Calculated properties

Formula, Symmetry, Case, Functional, Result
Ni4VO4(PO4)F2, P21, -, Boltzmann equation in r2SCAN+U, "share of the lattice thermal conductivity that is tunnelling between modes in r2SCAN+U at 300 K 7 %; mean width of the phonons, as a share of their frequency, in r2SCAN+U at 300 K 1.7 %"
AlB12Mg3Ti2, "P6mm, no. 183", spin-orbit: if heavy, isotropic Eliashberg theory in r2SCAN, "superconducting temperature by isotropic Eliashberg theory in r2SCAN, with any correction for spin-orbit coupling 0.3 K"
Na2ZrO3, C2/m, no spin, r2SCAN+U, volume 12 Å³ per atom
CuGeAsTe, P21/c, -, r2SCAN+rVV10, width of the hyperbolic range of photon energy 1.17 eV; chroma C* 5; lightness L* 63; redness a* -2; yellowness b* -4; least plasma energy over polarisations 0.21 eV